## Ag$_2$InSnTe$_4$ [I$\bar{4}$2m, #121]
r2SCAN+rVV10 results
bandgap calculated with spin–orbit coupling (SOC): 0.00 eV

## AmB$_4$O$_8$ [C2/c, #15]
r2SCAN results
⟨q$_{Bader}$⟩(Am): 2.46 e
⟨q$_{Bader}$⟩(B): 2.44 e
⟨q$_{Bader}$⟩(O): -1.53 e